Computed values

When LaGaP (C2/m) is calculated with r²SCAN+rVV10, the reflectivity at 450 nm is 34 %, the reflectivity at 550 nm is 28 %, the reflectivity at 633 nm is 26 % and the reflectivity at 650 nm is 28 %.
When cubic Ba2CaRuO6 (Fm-3m, no. 225) is calculated with r2SCAN meta-GGA, the reflectivity at 450 nm is 29 %, the reflectivity at 550 nm is 23 %, the reflectivity at 633 nm is 26 % and the reflectivity at 650 nm is 25 %.
When Zr2Se3 (P-31c) is calculated with r2SCAN meta-GGA, the reflectivity at 450 nm is 29 %, the reflectivity at 550 nm is 24 %, the reflectivity at 633 nm is 26 % and the reflectivity at 650 nm is 29 %.
When hexagonal chromium nitride (P63/mmc, no. 194) is calculated with r2SCAN meta-GGA, the reflectivity at 450 nm is 43 %, the reflectivity at 550 nm is 47 %, the reflectivity at 633 nm is 43 % and the reflectivity at 650 nm is 42 %.
When cubic ScRuRhAl (F-43m, no. 216) is calculated with r2SCAN meta-GGA, the reflectivity at 450 nm is 38 %, the reflectivity at 550 nm is 47 %, the reflectivity at 633 nm is 51 % and the reflectivity at 650 nm is 51 %.
When tetragonal Sc2RuAu (P4/mmm, no. 123) is calculated with r2SCAN meta-GGA, the reflectivity at 450 nm is 41 %, the reflectivity at 550 nm is 45 %, the reflectivity at 633 nm is 55 % and the reflectivity at 650 nm is 56 %.
We ran r2SCAN meta-GGA on monoclinic Ca2Au7Ga2 (C2/m, no. 12) and found that its reflectivity at 450 nm is 55 %, its reflectivity at 550 nm is 67 %, its reflectivity at 633 nm is 70 % and its reflectivity at 650 nm is 71 %.
When monoclinic HfPt8Cu2 (C2/m, no. 12) is calculated with r2SCAN meta-GGA, the reflectivity at 450 nm is 57 %, the reflectivity at 550 nm is 64 %, the reflectivity at 633 nm is 67 % and the reflectivity at 650 nm is 68 %.
When Ru2InSn (Fm-3m) is calculated with r2SCAN meta-GGA, the reflectivity at 450 nm is 38 %, the reflectivity at 550 nm is 51 %, the reflectivity at 633 nm is 48 % and the reflectivity at 650 nm is 47 %.
We ran r2SCAN meta-GGA on tetragonal Li2AuSn2 (I41/amd, no. 141) and found that its reflectivity at 450 nm is 43 %, its reflectivity at 550 nm is 34 %, its reflectivity at 633 nm is 35 % and its reflectivity at 650 nm is 37 %.
We ran r²SCAN+rVV10 on Y8Ga3Te4Se (R-3m) and found that its reflectivity at 450 nm is 33 %, its reflectivity at 550 nm is 31 %, its reflectivity at 633 nm is 35 % and its reflectivity at 650 nm is 35 %.
We ran r2SCAN meta-GGA on tetragonal LaMg2GeSi (I4mm, no. 107) and found that its reflectivity at 450 nm is 47 %, its reflectivity at 550 nm is 52 %, its reflectivity at 633 nm is 51 % and its reflectivity at 650 nm is 51 %.